Calculated properties

crystal  symmetry  case  theory  result
RuIr3  Pm-3m  Fe substituting for Ir, 1 in 24  HSEsol  N(E) within ~0.4 eV of EF 0.649 states/eV per atom; spin polarization around the Fermi energy -1.88 %; maximum local spin moment 3.599 μB
Ga2Al  P4/mmm  neutral Ga vacancy, 54-atom cell  r2SCAN+SOC  N(E) within ~0.4 eV of EF 0.371 states/eV per atom